[DFT-r2SCAN] Ti2V11 (R-3m): mean Bader charge (Ti) = 0.88 e, mean Bader charge (V) = -0.16 e
[DFT-r2SCAN] FePS (Pmn21): mean Bader charge (Fe) = 0.63 e, mean Bader charge (P) = 0.01 e, mean Bader charge (S) = -0.64 e
[DFT-r2SCAN] Mg4Zn3Ga (R-3m, rhombohedral): mean Bader charge (Mg) = 1.55 e, mean Bader charge (Zn) = -1.47 e, mean Bader charge (Ga) = -1.77 e
[DFT-r2SCAN] AgInSn2 (R3m): mean Bader charge (Ag) = -0.32 e, mean Bader charge (In) = 0.19 e, mean Bader charge (Sn) = 0.07 e
[r2SCAN+rVV10] Ba2Ca2Sb2F (I4/mmm, tetragonal): mean Bader charge (Ba) = 1.10 e, mean Bader charge (Ca) = 1.41 e, mean Bader charge (Sb) = -2.06 e, mean Bader charge (F) = -0.91 e
[DFT-r2SCAN] IrCu3Zn4 (Pmma): mean Bader charge (Ir) = -1.02 e, mean Bader charge (Cu) = -0.06 e, mean Bader charge (Zn) = 0.30 e
[DFT-r2SCAN] Nd2Co12P7 (P-6, hexagonal): mean Bader charge (Nd) = 1.53 e, mean Bader charge (Co) = 0.15 e, mean Bader charge (P) = -0.69 e
[r2SCAN+rVV10] CaLaAuTe3 (P21/m, monoclinic): mean Bader charge (Ca) = 1.49 e, mean Bader charge (La) = 1.72 e, mean Bader charge (Au) = -0.37 e, mean Bader charge (Te) = -0.94 e
[r2SCAN+rVV10] C12H14Cl4N4O2Pt (P-1, triclinic): mean Bader charge (Pt) = 0.62 e, mean Bader charge (C) = 0.44 e, mean Bader charge (O) = -1.24 e, mean Bader charge (N) = -1.34 e, mean Bader charge (H) = 0.29 e, mean Bader charge (Cl) = -0.55 e
[r2SCAN+rVV10] FeTiTe3 (P21/m, monoclinic): mean Bader charge (Fe) = 0.54 e, mean Bader charge (Ti) = 1.47 e, mean Bader charge (Te) = -0.67 e
[r2SCAN+rVV10] CsYTiSe4 (P21/m): mean Bader charge (Cs) = 0.82 e, mean Bader charge (Y) = 1.98 e, mean Bader charge (Ti) = 1.65 e, mean Bader charge (Se) = -1.11 e
[DFT-r2SCAN] Ni2Ir2Cu (P-1, triclinic): mean Bader charge (Ni) = 0.19 e, mean Bader charge (Ir) = -0.28 e, mean Bader charge (Cu) = 0.18 e
[DFT-r2SCAN] Li2Lu3Ge3 (Cmcm): mean Bader charge (Li) = 0.83 e, mean Bader charge (Lu) = 1.43 e, mean Bader charge (Ge) = -1.98 e
[DFT-r2SCAN] Zr6InGa (P4/mmm, tetragonal): mean Bader charge (Zr) = 0.51 e, mean Bader charge (In) = -1.49 e, mean Bader charge (Ga) = -1.55 e
[DFT-r2SCAN] Pd2Pt9Ag (P4/mmm, tetragonal): mean Bader charge (Pd) = 0.19 e, mean Bader charge (Pt) = -0.08 e, mean Bader charge (Ag) = 0.34 e
[DFT-r2SCAN] La5PdGa2 (Pbam): mean Bader charge (La) = 1.08 e, mean Bader charge (Pd) = -1.89 e, mean Bader charge (Ga) = -1.74 e